Calculated properties

[MS-B86bl] Sc6ZnTe2 [P-62m], Hf substituting for Sc (12-fold site), 1 in 18: DOS within ~0.4 eV of EF = 1.002 states/eV per atom
[rMS-RPBEl] Sc6CuTeSe [P-6]: DOS within ~0.4 eV of EF = 1.039 states/eV per atom
[optB88-vdW] Nb2WCN2 [P-6m2], neutral Nb vacancy, 24-atom cell: DOS within ~0.4 eV of EF = 0.244 states/eV per atom
[vdW-DF-cx] Ba2Au3CuAs4 [C222], Cd_Au center (5-fold site), 1 in 9: DOS within ~0.4 eV of EF = 0.354 states/eV per atom
[HSE06 hybrid DFT] Hf4AuSnN2 [P-6m2], Hf_Sn× center, 32-atom cell: DOS within ~0.4 eV of EF = 0.299 states/eV per atom
[r2SCAN meta-GGA] Sc4As3Se [Pm-3m], Br_Se center, 1 in 4: DOS within ~0.4 eV of EF = 0.271 states/eV per atom
[HSE06 hybrid DFT] NiGaSn [F-43m], V_Ni× center, 24-atom cell: DOS within ~0.4 eV of EF = 0.291 states/eV per atom
[DFT (PBEsol)] Sc2Rh3Sn2 [R3m], Bi_Sn center (11-fold site), 1 in 8: DOS within ~0.4 eV of EF = 0.368 states/eV per atom
[HISS] B4NP2As [Cm], Si_B center (next to 3 As and 1 P), 1 in 16: DOS within ~0.4 eV of EF = 0.107 states/eV per atom
[vdW-DF3-opt1] V5Ga2Si [Fmmm]: DOS within ~0.4 eV of EF = 0.628 states/eV per atom
[r2SCAN meta-GGA] Hf4BC3 [Pm-3m], C_i× center, 32-atom cell: DOS within ~0.4 eV of EF = 0.182 states/eV per atom
[DFT-LDA] In5GaS8 [I-4], V_S× center (next to 1 Ga and 3 In), 28-atom cell: DOS within ~0.4 eV of EF = 0.179 states/eV per atom
[r2SCAN meta-GGA] SnGe5Si8 [R3m], Ge_i× center, 42-atom cell: DOS within ~0.4 eV of EF = 0.123 states/eV per atom
[TASK] MgCu2O3 [Pmmn], F_O center (5-fold site), 8.33% F: DOS within ~0.4 eV of EF = 0.380 states/eV per atom
[AM05] Sc3AsSe2 [C2/m]: DOS within ~0.4 eV of EF = 0.502 states/eV per atom
[HSE06 hybrid DFT] Ti2Ir6B [P4/mmm], neutral B vacancy, 36-atom cell: DOS within ~0.4 eV of EF = 0.257 states/eV per atom